First-principles data

| Compound | Symmetry | Theory | Result |
|---|---|---|---|
| fluorite-type BaCl2 | - | r²SCAN+rVV10 | average on-site harmonic force constant for barium 71 N/m; average on-site harmonic force constant for chlorine 47 N/m |
| Cr-jarosite KCr3S2O14H6 | - | r²SCAN+U | average on-site harmonic force constant for potassium 49 N/m; average on-site harmonic force constant for chromium 400 N/m; average on-site harmonic force constant for hydrogen 272 N/m; average on-site harmonic force constant for sulfur 1218 N/m; average on-site harmonic force constant for oxygen 396 N/m |
| hexagonal NiRbBr3 | #194 | r²SCAN+U+rVV10 | average on-site harmonic force constant for rubidium 16 N/m; average on-site harmonic force constant for nickel 97 N/m; average on-site harmonic force constant for bromine 61 N/m |
| Cd3PCl3 | P-3m1 | r²SCAN+rVV10 | average on-site harmonic force constant for cadmium 94 N/m; average on-site harmonic force constant for phosphorus 194 N/m; average on-site harmonic force constant for chlorine 53 N/m |
| Ca(NH3)2(BH4)2 | Pbcn | r²SCAN+rVV10 | average on-site harmonic force constant for calcium 99 N/m; average on-site harmonic force constant for boron 504 N/m; average on-site harmonic force constant for nitrogen 792 N/m; average on-site harmonic force constant for hydrogen 197 N/m |
| orthorhombic VMg2O3 | #71 | r²SCAN+U | average on-site harmonic force constant for magnesium 178 N/m; average on-site harmonic force constant for vanadium 265 N/m; average on-site harmonic force constant for oxygen 197 N/m |
| orthorhombic In2SrSe2S2 | #66 | r²SCAN+rVV10 | average on-site harmonic force constant for strontium 59 N/m; average on-site harmonic force constant for indium 153 N/m; average on-site harmonic force constant for selenium 109 N/m; average on-site harmonic force constant for sulfur 111 N/m |
| hexagonal Mo2SeS3 | #187 | r²SCAN+rVV10 | average on-site harmonic force constant for molybdenum 401 N/m; average on-site harmonic force constant for selenium 204 N/m; average on-site harmonic force constant for sulfur 204 N/m |
| tetragonal Rh2LaP2 | #129 | r²SCAN | average on-site harmonic force constant for lanthanum 129 N/m; average on-site harmonic force constant for rhodium 161 N/m; average on-site harmonic force constant for phosphorus 151 N/m |
| triclinic Li2C2O2N8·4H2O | #2 | r²SCAN+rVV10 | average on-site harmonic force constant for lithium 50 N/m; average on-site harmonic force constant for carbon 835 N/m; average on-site harmonic force constant for oxygen 476 N/m; average on-site harmonic force constant for nitrogen 643 N/m; average on-site harmonic force constant for hydrogen 267 N/m |
| orthorhombic MgCu2SiSe2S2 | #42 | r²SCAN | average on-site harmonic force constant for copper 63 N/m; average on-site harmonic force constant for magnesium 93 N/m; average on-site harmonic force constant for silicon 254 N/m; average on-site harmonic force constant for selenium 152 N/m; average on-site harmonic force constant for sulfur 162 N/m |
| BiIrTe | P213 | r²SCAN | average on-site harmonic force constant for bismuth 177 N/m; average on-site harmonic force constant for iridium 212 N/m; average on-site harmonic force constant for tellurium 183 N/m |
| LiBiF4 | I41/a | r²SCAN | average on-site harmonic force constant for lithium 67 N/m; average on-site harmonic force constant for bismuth 208 N/m; average on-site harmonic force constant for fluorine 78 N/m |
| triclinic PdNi7Si8 | #2 | r²SCAN | average on-site harmonic force constant for nickel 166 N/m; average on-site harmonic force constant for palladium 202 N/m; average on-site harmonic force constant for silicon 167 N/m |
| monoclinic MoK2O3S | #12 | r²SCAN | average on-site harmonic force constant for potassium 34 N/m; average on-site harmonic force constant for molybdenum 876 N/m; average on-site harmonic force constant for oxygen 246 N/m; average on-site harmonic force constant for sulfur 136 N/m |
| orthorhombic Zr2CaTeO8 | #65 | r²SCAN | average on-site harmonic force constant for calcium 181 N/m; average on-site harmonic force constant for zirconium 340 N/m; average on-site harmonic force constant for tellurium 699 N/m; average on-site harmonic force constant for oxygen 218 N/m |
| MnSiO3 | P21/c | r²SCAN+U | average on-site harmonic force constant for manganese 149 N/m; average on-site harmonic force constant for silicon 720 N/m; average on-site harmonic force constant for oxygen 313 N/m |
| MnGeSe3 | R-3 | r²SCAN+rVV10 | average on-site harmonic force constant for manganese 97 N/m; average on-site harmonic force constant for germanium 208 N/m; average on-site harmonic force constant for selenium 97 N/m |
| hexagonal Mo3WTe4S4 | #187 | r²SCAN+rVV10 | average on-site harmonic force constant for tungsten 347 N/m; average on-site harmonic force constant for molybdenum 303 N/m; average on-site harmonic force constant for tellurium 181 N/m; average on-site harmonic force constant for sulfur 185 N/m |
| tetragonal CoTa2 | #140 | r²SCAN | average on-site harmonic force constant for tantalum 182 N/m; average on-site harmonic force constant for cobalt 180 N/m |
| potassium dawsonite (KAl(CO3)(OH)2) | - | r²SCAN | average on-site harmonic force constant for potassium 40 N/m; average on-site harmonic force constant for aluminum 352 N/m; average on-site harmonic force constant for hydrogen 268 N/m; average on-site harmonic force constant for carbon 911 N/m; average on-site harmonic force constant for oxygen 422 N/m |
| tetragonal CaSrSb | #139 | r²SCAN+rVV10 | average on-site harmonic force constant for strontium 53 N/m; average on-site harmonic force constant for calcium 65 N/m; average on-site harmonic force constant for antimony 65 N/m |
| orthorhombic Rh2Ta | #62 | r²SCAN | average on-site harmonic force constant for tantalum 187 N/m; average on-site harmonic force constant for rhodium 158 N/m |
| orthorhombic MoMnN2 | #57 | r²SCAN | average on-site harmonic force constant for manganese 114 N/m; average on-site harmonic force constant for molybdenum 539 N/m; average on-site harmonic force constant for nitrogen 236 N/m |